Calculated properties

Formula & Space group & System & Method & Remark & Result & experiment \\
\hline
B$_{2}$PSb & #160 & at 8 GPa & r²SCAN & - & lattice constant a 3.403 Å; length of lattice vector c 16.79 Å; mass density 5.160 g cm⁻³; mean nearest-neighbour (NN) spacing 1.998 Å; minimum distance from B to its nearest neighbors 1.897 Å; distance from boron to the furthest atom in its first coordination sphere 2.249 Å & - \\
Pd$_{4}$S & #114 & +3.6% uniaxial strain along [100] & HSE06 & - & calculated E$_{gap}$ 0.0 eV & - \\
B$_{8}$P$_{5}$Sb$_{3}$ & #6 & - & PBEsol & without LO-TO splitting & highest phonon wavenumber at q = 0 (without LO–TO splitting) 812 cm^-1 & - \\
PbSe & #186 & - & r²SCAN+rVV10 & - & E$_{form}$ -0.4 eV/atom & PbSe (Fm-3m): formation enthalpy -102.9 kJ/mol, or -0.5332 eV/atom (298 K) \\
MgHf$_{2}$Ti & #123 & - & r²SCAN & - & electronic density of states near the Fermi level (within about 0.2 eV) 0.869 states/eV per atom; avg. Fermi velocity v$_{F}$ 2.667 10⁵ m/s & - \\
OsPt2 & P-3m1 & - & BEEF-vdW & without LO-TO splitting & highest phonon wavenumber at q = 0 (without LO–TO splitting) 164 cm^-1 & - \\
TaNb$_{2}$N$_{3}$ & #190 & - & r²SCAN & - & volume 11 Å³ per atom & - \\
Sr$_{2}$CuAg & #123 & - & PBEsol & - & K$_{0}$ 34 GPa & - \\